Computed values

| compound | symmetry | case | theory | remark | result |
|---|---|---|---|---|---|
| surface reaction MoOCl4_ad → MoCl4_ad + O_ad on Si-terminated Mo3Si(110) in the presence of 14.8 coadsorbed H per nm² | - | simulation cell of 1.35 nm² in the surface plane | harmonic transition-state theory on RPBE//rev-vdW-DF2 | the saddle has no imaginary mode on a rigid slab; the layer rearranges into a higher form than its reference, and a lower one may exist; any barrier to entering the layer is left out; the saddle is mainly another motion than the bond's breaking; may be too fast, as any rise to the separated fragments isn't counted | log10 of the probability of reaction per impinging gas molecule at 300 °C, provided the layer does not block it -4.8 |
| cubic yttrium oxide | Ia-3 | tin at the yttrium position, charge 0, spin 1/2, on the Y site with 6 O at a mean 2.28 Å, about S6 symmetry, nucleus: Y with 6 O at 2.25 to 2.33 Å, 4.0 Å from the atom with the most spin, mean of 6 alike | DFT-HSE06 | this charge is never the stable one; the isotropic part lacks core polarization | yttrium-89 principal hyperfine coupling closest to zero -3.08 MHz; intermediate-magnitude principal value of the ⁸⁹Y hyperfine tensor -3.13 MHz; largest-magnitude principal component of A(⁸⁹Y) -3.94 MHz |
| near-interfacial C_i defect in the SiO2-on-4H-SiC(1-100) structure | - | a-SiO2, 0.6 Å from interface 2, neighbours 1 C + 1 O at q = +2, 1 C + 2 Si at q = -2 | DFT-HSE06 | one site in one model | net spin magnetic moment in charge state -2 0.00 μ_B; closest-neighbor bond length of the C atom, to another C, charge state -2 1.360 Å; IAO atomic charge of C for the defect in charge state -2 -0.52 e |
| silicon-rich a-SiN:H ([H] = 13 at.%, cell composition Si52N56H16) | - | reaction Si-H + HCl → Si-Cl + H2 of one molecule with one Si-H bond, at one 1.48 Å bond picked for a low transition state, with the attacked Si bonded to 1 H and 3 N, and the leaving H to 1 Si, with the molecule beside it, before it reacts | r²SCAN+rVV10 | the glass is a bond-switching model | Si–H distance (attacked atom to leaving atom) 1.47 Å; distance of the molecule's chlorine atom from the attacked silicon atom 3.51 Å; separation between the incoming molecule's Cl and the transferred H 1.34 Å; leaving-H to transferred-H distance 3.82 Å |
| MgO (magnesium oxide) | - | gallium at the magnesium position, M_tot = 0 μ_B at q = +1, M_tot = 1 μ_B at q = 0 | DD-r²SCAN | one charge is never the lowest (negative U) | ε(+1/0) − E_v 7.31 eV; donor ionization energy (+1/0) 1.31 eV |
| Si(100)-2×1 surface with one OH and one H per dimer and all OH groups aligned on one side of the row | - | reaction O-H* + O-Ti(NMe2)3* → (O)2Ti(NMe2)2* + HNMe2 (later ligand exchange; following O-H* + Ti(NMe2)4 → O-Ti(NMe2)3* + HNMe2; the grafted Ti is bonded to one O of the surface), periodic cell with a 1.18 nm² cross section | HSE06-D3(BJ)//r²SCAN+rVV10 | its k-points omit Γ, so the gap may be too wide | theoretical HOMO–LUMO gap of the thin slab before reaction (including surface states) 1.98 eV; slab HOMO energy vs. vacuum before reaction -4.67 eV; pre-reaction slab LUMO (vs. vacuum) -2.69 eV |
| monolayer MoS2 with F substituting for S at 2.9 per nm² | - | recoil ejection of Mo from the surface, Mo launched straight out along the surface normal, 3×Mo-S + 3×Mo-F bonds, 1.51 Å under the highest atom, A = 1.40 nm², T = 0 K | r²SCAN molecular dynamics | not checked against measurements; may be off, as the trajectory didn't conserve energy well; it probably has to squeeze past another atom | E_th for ejection of Mo as MoF2 9.27 eV |
| orthorhombic (Pca2_1) Hf0.5Zr0.5O2(001) ferroelectric capacitor with Mo(110) electrodes at zero bias | - | 8 cation planes thick, ordered alloy, bcc Mo strained to fit the film, abrupt single-domain model, polarization counted from cubic fluorite, with Pt in place of the metal of the electrode's first plane at its top interface, at the bottom electrode | LDA on r²SCAN+rVV10 geometries | the same calculation in r2SCAN+rVV10 missed its lab check; an electrode reconstructed; includes any change in the interface's bonding | change in the interfacial barrier E_C − E_F on ferroelectric switching (P away from minus toward the electrode) 0.31 eV |
| sulfur-doped c-BN (F-43m) (S on 6.25% of N sites, 5.3×10²¹ S atoms per cm³) | - | periodically doped with neutral impurities, r2SCAN cell parameters from before doping, excluding SOC | LAK on r²SCAN geometries | not checked against measurements | change in VBM energy due to doping, with the host atom cores as reference 0.058 eV; spectral weight P_Km(k) of the valence band edge state 96 %; S-projected weight of the valence-band edge 8.4 %; shift of the conduction band minimum on doping, referenced to the host atomic cores -0.495 eV; Bloch spectral weight of the CB edge 98 %; percentage contribution of sulfur to the conduction band minimum (CBM) 13 % |
| Ru(C2H5)Cp(CO)2 adsorbed on Ru(10-15) precovered with 8.9 CO per nm² | - | simulation cell of 1.69 nm² in the surface plane | optB88-vdW//rev-vdW-DF2 | the same calculation in rev-vdW-DF2 missed its lab check on clean surfaces; it binds differently on the clean surface | weakening of adsorption relative to the clean surface (positive if weaker) 1.26 eV |
| amorphous InGaZnO_x (In/Ga/Zn molar ratio 2/1/3) | - | In atom (bonded to 6 O; 3.91 Å from the defect) at an O vacancy (charge +2; the missing O was bonded to 2 In and 2 Zn; nearest metals In at 2.4 Å, In at 2.4 Å, Zn at 2.6 Å, Zn at 3.4 Å and Zn at 3.5 Å) | HSE06 on r²SCAN geometries | such values missed their lab check, which had only other elements; a learned potential made the glass | C_Q (e²qQ/h) of ¹¹⁵In 173 MHz |
| gas-phase e⁻ + YCl3(C5H5N) → YCl2(C5H5N) + Cl⁺ + 2 e⁻ | - | py: pyridine | ωB97M-V//ωB97X-D3(BJ) | not checked against measurements | thermochemical onset at 0 K 18.21 eV |
| aqueous cleavage of the Ga-O bond of Ga(OH)2(H2O)-OSn(OH)3 (a cluster model of an oxide of In, Ga, Zn or Sn, such as IGZO or ITO) by acid hydrolysis with H3O⁺ | - | 3 additional explicit water molecules, 1 M etchant, hydrolysis | LC-ωPBE-D3(BJ)/SMD//B3LYP-D4 | this method missed its lab check; includes the metal's uptake of water; the metal may hold too few waters; forms with a further bridge, which can be much lower, were left out | ΔG(TS) relative to separated reactants (Ga–O bond breaking, H transfer, 25 °C) -21.2 kJ mol⁻¹; ΔG_PC relative to isolated reactants (T = 25 °C) -55.2 kJ mol⁻¹ |
| rhenium adatom on molybdenum (110) | - | - | r²SCAN+rVV10 | this method missed its lab check on metal adatoms | adsorption energy relative to the free atom (negative = bound) -6.488 eV |
| beta-gallium oxide | - | pair made of titanium at the gallium position and beryllium at the gallium position, charge +1, spin 1/2, on the Ga site with 4 O at a mean 1.84 Å and the Ga site with 6 O at a mean 2.00 Å, about Cs symmetry, nucleus: Ga with 6 O at 1.91 to 2.10 Å, 2.1 Å from the atom with the most spin, mean of 2 alike | DFT-HSE06 | the isotropic part lacks core polarization | smallest-magnitude principal value of the ⁶⁹Ga hyperfine tensor -46.3 MHz; intermediate-magnitude principal value of the ⁶⁹Ga hyperfine tensor -46.7 MHz; largest-magnitude principal value of the ⁶⁹Ga hyperfine tensor -49.0 MHz |
| gaseous NbI4 | - | name: niobium tetraiodide | G0W0@ωB97X-D3(BJ)//ωB97X-D3(BJ) | not checked against measurements | binding energy of occupied level 1, counted from the highest, with levels of like energy grouped 7.4 eV; binding energy of occupied level 2, counted from the highest, with levels of like energy grouped 9.7 eV; binding energy of occupied level 3, counted from the highest, with levels of like energy grouped 10.7 eV; binding energy of occupied level 4, counted from the highest, with levels of like energy grouped 10.8 eV; binding energy of occupied level 5, counted from the highest, with levels of like energy grouped 11.1 eV; binding energy of occupied level 6, counted from the highest, with levels of like energy grouped 11.3 eV |
| the second transition state in the aqueous cleavage of the W-O bond of WO2(OH)-OWO2OH (a cluster model of WO3) by HF2⁻ | - | 6 further explicit waters, etchant at 1 mol/L, a path on which the metal first binds the new group; at this point: W-F forms and H transfer | ωB97M-V/SMD//B3LYP-D4 | - | bond order (Wiberg) of the W–O linkage to the departing fragment 0.79; IAO net charge q(W) of the central atom 2.10 e; q_IAO(leaving O) -0.82 e; Wiberg bond index of the forming W–F bond 0.05 |
| amorphous indium-gallium oxide (1:5 In:Ga) | - | O atom (bonded to 1 In and 3 Ga; 3.75 Å from the defect) at an O vacancy holding one H (charge +1; as H on metal; the missing O was bonded to 1 In and 2 Ga; nearest metals Ga at 2.0 Å, In at 2.1 Å, Ga at 3.0 Å, Ga at 3.1 Å and Ga at 3.6 Å) | DFT-r2SCAN | not checked against measurements; a learned potential made the glass; without the cell's charged background, about 0.2 eV higher per unit of positive charge; with the core hole its sign may differ | initial-state O 1s core-level shift (CLS) from the mean O binding energy in the defect-free film -0.19 eV; O 1s binding energy shift in the initial-state approximation, relative to the same atom without the defect -0.01 eV |
| As on Si's site near the interface of SiO2 on Si0.75Ge0.25(001) strained to Si | - | within Si0.75Ge0.25, 3.5 Å from interface no. 1 | TASK | one site in one model; shallow levels aren't counted | stable charge state q for E_F anywhere in the Si0.75Ge0.25 band gap 1 e |
| GaN (gallium nitride) | - | pair made of the fluorine interstitial and iron at the gallium position, spin magnetic moments of 3 and 4 μB in charge states +1 and 0, respectively, metastable in charge state +1 | DFT-HSE06 | the same atoms are lower as another defect; the pair isn't bound at some charges; one charge would lose its carrier to a band | ε(+1/0) − E_v -0.02 eV; donor ionization energy (+1/0) 3.24 eV |
| threefold As with two Ga and one As neighbour, carrying a dangling bond, near the interface of Al2O3 on As-terminated GaAs(001) | - | 1.6 Å into the GaAs from interface 2, the lower As-terminated (001) face of GaAs against Al2O3, total charge 0, reaction: As-H + H2O → As-OH + H2 | RPBE | one path at one site in one model; a route with other bond changes is lower; an end point may not be fully relaxed; more than one step, with one saddle converged; a lower spin state wasn't relaxed; not checked against measurements | E_TS − E_FS 2.06 eV |
| clean Al(111) single-crystal surface | - | ordered monolayer of the alcohol C10H5F17O (R-OH → RO* + ½ H2, R = 1H,1H,2H,2H-perfluorodecyl), 3.63 molecules/nm², 1 per cell | BEEF-vdW on rev-vdW-DF2 geometries | not checked against measurements | substrate work function before coating 4.28 eV |
| anatase TiO2 with 4 V for Ti and 1 Ti vacancy in 12 formula units | - | lowest arrangement found, stress-free, space group P1, the ideal anatase cell's axes a ≤ b | DFT (LDA) | not checked against measurements; includes local shifts around the defects | polar displacement parallel to a averaged over titanium sites 0.010 Å; mean Ti polar displacement along the b axis 0.009 Å; mean polar off-centring of titanium along the c axis 0.010 Å |
| atomic Cl adsorbed on Si-terminated TaSi2(10-12) precovered with 6.5 I per nm² | - | 1.53 nm² cell | optB88-vdW//rev-vdW-DF2 | the same calculation in rev-vdW-DF2 missed its lab check on clean surfaces; the surface itself rearranges; the search may have missed a lower arrangement of the layer | adsorption energy E_ads (negative = bound) -2.75 eV; weakening of adsorption relative to the clean surface (positive if weaker) 0.82 eV |
| free-standing Al2O3(001) (θ parent phase, C2/m, thickness of 6 cation layers) | - | indices in the a, b, c = 11.8, 2.9, 5.6 Å setting, adsorbate-free | r²SCAN+rVV10 | not checked against measurements | diagonal component of the surface stress tensor along the 2.90 Å cell edge (tension positive) -1.40 N/m; surface stress perpendicular to the 2.90 Å cell edge (tensile positive) 3.31 N/m |
| fluorinated (-111)-oriented slab of monoclinic HfO2 with 18.3 × 10¹⁴ fluorine atoms per cm² | - | reaction Hf(py)* + pyridine(g) → Hf(py)2* (py = pyridine) at a top Hf atom (originally bonded to 6 F; already out on the surface, 6.3 Å from its lattice site), 1.31 nm² cell of a rebuilt version of the surface | RPBE//r²SCAN+rVV10 | not checked against measurements; crowded by its periodic images; the surface has many rebuilt forms, and lower ones may exist; the surface is metastable, as it has a lower form | reaction energy of ligand uptake -0.89 eV |
| zinc-blende silicon carbide | - | pair made of the hydrogen interstitial and carbon on the silicon site, 3C polytype, charge 0, C3v symmetry, local vibrational mode: the 2nd highest of 5, a bend or wag of H across its bond to C, 2-fold degenerate | HSE06 at r²SCAN's lattice | may lie within the host's longitudinal optical band | harmonic frequency 1003 cm^-1 |
| reaction Ti(CH3)Cl3* → TiCl3* + CH3* on Al-terminated γ-TiAl(110) precovered with 6.6 C2H5 per nm² | - | simulation cell of 1.37 nm² in the surface plane | optB88-vdW//rev-vdW-DF2 | the same calculation in rev-vdW-DF2 missed its lab check on clean surfaces' barriers; the barrier may be far too high, as the path may not begin at the reactant's lowest pose; the surface itself rearranges; the layer rearranges into a higher form than its reference, and a lower one may exist; may include a further rebuilding of the surface | apparent activation energy relative to the gas-phase reactant 2.58 eV |
| TiN (titanium nitride) | Fm-3m | under (111)[1-10] shear, all other stress components relaxed | RPBE | the same calculation in r2SCAN missed its lab check; in r2SCAN an instability sets in before the peak | ideal shear strength (first maximum of the true stress) 29.1 GPa |
| bilayer WS2 (0° twist, sliding from AbA BcB to AbA CaC) | - | ε_xx = ε_yy = +2%, atomic planes listed from the bottom, A/B/C for anions and a/b/c for cations | rev-vdW-DF2 | not checked against measurements | interlayer shear strength 497 MPa |
| a 6-atom Nb cluster on θ-TaN(0001), with a full layer of NH in the places of the next N | - | lowest form found, unreacted with the surface | DFT-PBEsol | the same calculation in r2SCAN+rVV10 missed its lab check; a larger cell may hold a lower, longer shape; rests on an intact structure that is metastable against reacting with the surface; an idealized termination | −E_form per atom of the adsorbed cluster, relative to isolated adatoms (positive = stable) -0.11 eV; excess energy per atom relative to the bulk metal 1.91 eV; reaction energy for dissociation into adsorbed fragments of 4 and 2 atoms 0.20 eV; reaction energy for dissociation into adsorbed fragments of 3 and 3 atoms 1.85 eV |
| TiSi2(001) (Strukturbericht C54, clean surface) | - | F atom (bonded to Ti of the surface; one of 3 alike) of reacted SF4 (split into S (on Si and Ti), 3 × F (on Ti) and F (on Si and Ti)), adsorption density 0.64 nm⁻² | PBEsol ΔSCF on r²SCAN+rVV10 geometries | its lab check passed, but had no case like this; the thin slab distorts; the surface is metastable, as it has a lower form; other products may be lower | F 1s core-level binding energy (CLBE, Fermi-level reference, aligned to one measured peak) 683.77 eV |